DFT results

[HSE06 hybrid DFT] Na2Pd3Se4 [Fmmm]: formation enthalpy = -0.74 eV atom⁻¹
[PET-OMAD-S (machine-learned potential)] ZnPtPd2 [P4/mmm]: formation enthalpy = -0.32 eV atom⁻¹
[DFT (PBEsol)] K3Lu3Se4S2 [C2/m]: formation enthalpy = -1.73 eV atom⁻¹
[WC] Sc3N2 [P-3m1] (remark: doubtful: it includes the strain energy of another functional's geometry): formation enthalpy = -1.70 eV atom⁻¹
[DFT (PBEsol)] Cd2HgZn3O6 [P3m1]: formation enthalpy = -1.05 eV atom⁻¹
[r²SCAN+D3(BJ)-ATM] HfZrSiGeO8 [I-4m2]: formation enthalpy = -3.14 eV atom⁻¹
[PET-OMAD-S (machine-learned potential)] Ag4CdN2 [R-3m]: formation enthalpy = 0.89 eV atom⁻¹
[TPSS] HfRuFe4 [F-43m] (remark: doubtful: it includes the strain energy of another functional's geometry): formation enthalpy = -0.13 eV atom⁻¹
[DFT (PBEsol)] Cs2CrF5 [P4/mmm]: formation enthalpy = -2.80 eV atom⁻¹
[HSE06 hybrid DFT] Pt2InF8 [C2/m] (remark: doubtful: it includes the strain energy of another functional's geometry): formation enthalpy = -1.67 eV atom⁻¹
[SG4] ScTaAu8 [P4/m]: formation enthalpy = -0.32 eV atom⁻¹
[DFT (PBEsol)] CaMgSb [I4/mmm]: formation enthalpy = -0.76 eV atom⁻¹
[HSE06 hybrid DFT] Ca2TiSnO6 [Fm-3m]: formation enthalpy = -2.67 eV atom⁻¹
[r²SCAN+SOC] Ti3Al5 [P4/mmm] (remark: doubtful: it includes the strain energy of another functional's geometry): formation enthalpy = -0.33 eV atom⁻¹
[DFT (PBEsol)] YIn2GaN4 [P3m1]: formation enthalpy = -0.45 eV atom⁻¹
[PET-MAD-S 1.6 (machine-learned potential)] SiGe3 [Imm2]: formation enthalpy = 0.02 eV atom⁻¹